DFT results

At the r²SCAN level, V4Ru5Zn in P4/mmm shows a ΔHf of -0.35 eV/atom. At the r²SCAN level, Ti4Zn3Al in Pmmm, #47 shows a ΔHf of -0.31 eV/atom.